Simulation summary

At the HSE level, interstitial O near the interface of amorphous HfO2 on amorphous In3GaZn2O8 (0.3 Å into the amorphous In3GaZn2O8 from interface 2, bonded to 1 Hf + 1 In + 1 O at charge 0, bonded to 2 Hf + 1 In at charge -2) (remark: one site in one model; the glass itself may hold the carrier; its depth differs with its charge; this method missed its lab check) shows a 0/-2 CTL referenced to the VBM of amorphous In3GaZn2O8 of 2.15 eV, an energy from the 0/-2 transition level up to the amorphous In3GaZn2O8 CBM of 0.12 eV, a 0/-2 CTL referenced to the VBM of amorphous HfO2 of 2.12 eV and an energy from the 0/-2 transition level up to the amorphous HfO2 CBM of 3.43 eV.